Computed values

Cs2NaTa3O9 (P-3m1, no. 164); GGA-PBEsol; elastic constant C33: 328.4 GPa; elastic constant C44: 133.9 GPa; isotropic Poisson ratio (VRH): 0.243; longitudinal sound speed in the polycrystalline material: 6.644 km/s; speed of sound (shear waves, polycrystal): 3.869 km/s; Debye characteristic temperature from elastic data: 539.5 K
BaTi2SnO6 (P4/mmm, no. 123); GGA-PBEsol; average volume per atom: 12.2 Å³ per atom